| crystal | space group | system | functional | remark | result |
|---|---|---|---|---|---|
| AuBi2Y | C2/m, no. 12 | - | BEEF-vdW | - | density of states within about 0.4 eV of the Fermi level 0.484 states/eV per atom |
| TaNb2Mo3 | Amm2 | (010) surface, 9.6 Å film | r2SCAN+SOC | doubtful: it includes the strain energy of another functional's geometry | surface energy 3.25 J/m² |
| ordered Ta0.5Nb1.5C | Pmn21, no. 31 | (100) facet, 4.6 Å thick | HSE06 hybrid DFT | - | theoretical band gap 0.00 eV |
| Cd2MgTe6Zn3 | Pm, no. 6 | - | r2SCAN meta-GGA | - | lattice constant a 7.740 Å; lattice constant b 4.457 Å; lattice constant c 10.99 Å |
| AtO6RhSr | P312, no. 149 | - | SCAN | doubtful: the result may owe much to the strain of another method's geometry | theoretical band gap 0.93 eV |
| BaFGaSb | P4/nmm, no. 129 | (100) facet, 4.8 Å thick | TM | doubtful: it includes the strain energy of another functional's geometry | surface energy 0.60 J/m² |
| Sc4SnBiN2 | P-6m2 | neutral Bi-on-Sn antisite, 32-atom cell, from the pure elements | r2SCAN meta-GGA | - | defect formation energy 0.42 eV |
| Sb4Se3 | C2/m, no. 12 | Cl_{Se} defect (site 3 of 3), 1 in every 18 substituted | PET-OMAD-S (machine-learned potential) | doubtful: it includes the strain energy of another functional's geometry | substitution energy -0.16 eV |
| Pt2Se8SnTa | Pm, no. 6 | freestanding sheet, layer count 1 | HSE06+D3(BJ) | - | work function 5.07 eV |
| SnSi5C6 | R3 | - | PBEsol+D3(BJ) | doubtful: it includes the strain energy of another functional's geometry | energy of formation -0.07 eV per atom |
| ordered GaP0.2Sb0.8 | Imm2, no. 44 | (010) facet, 10.6 Å thick | DFT (PBEsol) | - | surface energy 0.61 J/m² |
| AlCu5 | - | (10-10)-oriented slab, approximately 8 Å in thickness, {11-20}-oriented with respect to the parent hexagonal axes | HSE06 hybrid DFT | - | work function 4.43 eV |
| Co3Nb4Ni5 | Amm2, no. 38 | - | PET-OMat-S (machine-learned potential) | - | energy of formation -0.16 eV per atom |
| Bi2Sr6Zn | P-62m, no. 189 | (10-10) facet, 22.9 Å thick | r2SCAN meta-GGA | - | theoretical band gap 0.00 eV |
| CsCl-type RuTi | - | Hf_{Ru} defect, 1 in every 16 substituted | vdW-DF3-opt1 | doubtful: it includes the strain energy of another functional's geometry | substitution energy 2.60 eV |
| N4NbTa2Zr | P4mm, no. 99 | (110) facet, 8.8 Å thick | DFT (PBEsol) | - | density of states within about 0.2 eV of the Fermi level 0.409 states/eV per atom |
| Al3RhSn2Y3 | P-62m, no. 189 | (10-10) facet, 6.2 Å thick | HSE06 hybrid DFT | - | work function 3.71 eV |
| ordered Mg0.5Hg0.5Se | Cm, no. 8 | - | HSE03 | - | theoretical smallest direct gap 1.304 eV |
| CaGa2NiRu | I-4m2, no. 119 | (100) facet, 6.2 Å thick | r2SCAN meta-GGA | - | density of states within about 0.2 eV of the Fermi level 0.523 states/eV per atom |
| BiCd4Na4P2Sb | Pm, no. 6 | - | PBEsol0 | doubtful: it includes the strain energy of another functional's geometry | energy of mixing from Na2Cd2PSb and Na2Cd2PBi in the R3m structure 3.193 meV/atom |
| ordered Zr0.5Ti0.5SeTe | P2/m, no. 10 | - | rVV10 | - | lowest optical phonon at the zone centre (negative if imaginary) -71.25 cm⁻¹ |
| AgCa2Pd3Sb4 | C222, no. 21 | Li_{Pd} defect (5-fold site), 1 in every 9 substituted | r2SCAN meta-GGA | - | lattice constant a 6.396 Å; lattice constant b 6.388 Å; lattice constant c 11.33 Å; mean distance from the doped site to its 5 nearest neighbours 2.708 Å; change in volume per atom 0.260 % |
| B4Rh3Sc | P63/m, no. 176 | V_{Sc} (q = 0) defect, 32 atoms per supercell | r2SCAN+SOC | - | density of states within about 0.4 eV of the Fermi level 0.258 states/eV per atom |
| WMo2S6 | Cm | sheet, 4 layers | rVV10 | doubtful | ionization potential 5.49 eV |